Calculated properties

crystal & symmetry & case & method & remark & result \\
\hline
Ga₃Te₂Se & Cm, no. 8 & two-dimensional (2D) nanosheet, 1 monolayer & PBE+D3(BJ) & - & mean distance to the closest neighbouring atom 2.520 Å; separation of the outermost nuclei along the surface normal 5.545 Å; a-axis length 4.000 Å; b 22.98 Å \\
Cd₂SeTe & P3m1, no. 156 & (112̄0) face, t_film = 8.9 Å & PBEsol & - & mean distance to the closest neighbouring atom 2.642 Å; film thickness (nucleus to nucleus) 7.464 Å; shortest interatomic distance d_min 2.571 Å \\
Ga2O3 & - & (100) film, about 12 Å thick, with Al for the outermost Ga & PBEsol & - & mean distance to the closest neighbouring atom 1.858 Å; separation of the outermost nuclei along the surface normal 9.892 Å; distance from a substituent to the closest unsubstituted atom of the slab 1.811 Å \\
Mg & R3̄m, no. 166 & (0001) face, t_film = 5.2 Å & PBEsol & - & mean distance to the closest neighbouring atom 3.166 Å; film thickness (nucleus to nucleus) 2.658 Å; shortest interatomic distance d_min 3.166 Å \\
BN & F4̄3m, no. 216 & (110) face, t_film = 7.6 Å & PBEsol & - & mean distance to the closest neighbouring atom 1.510 Å; film thickness (nucleus to nucleus) 6.369 Å; shortest interatomic distance d_min 1.454 Å \\
MnCuAs & P4/nmm, no. 129 & (100) face, t_film = 5.3 Å & PBEsol & not the ground state & mean distance to the closest neighbouring atom 2.431 Å; film thickness (nucleus to nucleus) 3.906 Å; shortest interatomic distance d_min 2.406 Å \\
WSnO4 & Cmmm & (100) surface, 6.8 Å film & PBEsol & - & mean distance to the closest neighbouring atom 1.941 Å; film thickness (nucleus to nucleus) 6.800 Å; shortest interatomic distance d_min 1.837 Å \\
MnP-type PtSi & - & (001) face, t_film = 6.0 Å & PBE & - & mean distance to the closest neighbouring atom 2.424 Å; film thickness (nucleus to nucleus) 4.922 Å; shortest interatomic distance d_min 2.403 Å \\
D019 CdMg₃ & - & (101̄0) face, t_film = 10.9 Å & PBE & - & mean distance to the closest neighbouring atom 3.076 Å; film thickness (nucleus to nucleus) 8.886 Å; shortest interatomic distance d_min 3.073 Å \\
Pt2GeSi & Pmc21 & (010) surface, 12.2 Å film & PBE & - & mean distance to the closest neighbouring atom 2.420 Å; film thickness (nucleus to nucleus) 10.67 Å; shortest interatomic distance d_min 2.340 Å \\
zinc-blende GaN & F-43m & (110) surface, 9.7 Å film & PBE & - & mean distance to the closest neighbouring atom 1.925 Å; film thickness (nucleus to nucleus) 8.106 Å; shortest interatomic distance d_min 1.862 Å \\
Zn₂HgSeTe₂ & P3m1, no. 156 & (112̄0) face, t_film = 6.4 Å & PBEsol & - & mean distance to the closest neighbouring atom 2.547 Å; film thickness (nucleus to nucleus) 5.118 Å; shortest interatomic distance d_min 2.410 Å \\
CdAg₂Li & Fm3̄m, no. 225 & (110) face, t_film = 9.4 Å & PBE & - & mean distance to the closest neighbouring atom 2.811 Å; film thickness (nucleus to nucleus) 7.872 Å; shortest interatomic distance d_min 2.790 Å \\
TiZrSi₄ & F222, no. 22 & (110) face, t_film = 4.2 Å & PBEsol & - & mean distance to the closest neighbouring atom 2.461 Å; film thickness (nucleus to nucleus) 2.997 Å; shortest interatomic distance d_min 2.387 Å \\
Cu₃Ni₂Co & Pmmm, no. 47 & (110) face, t_film = 8.2 Å & PBE & - & mean distance to the closest neighbouring atom 2.468 Å; film thickness (nucleus to nucleus) 6.282 Å; shortest interatomic distance d_min 2.414 Å \\
ZrSSe & P3m1, no. 156 & two-dimensional (2D) nanosheet, 4-layer slab & PBE+D3(BJ) & - & mean distance to the closest neighbouring atom 2.600 Å; separation of the outermost nuclei along the surface normal 20.75 Å; mean interlayer distance 5.897 Å \\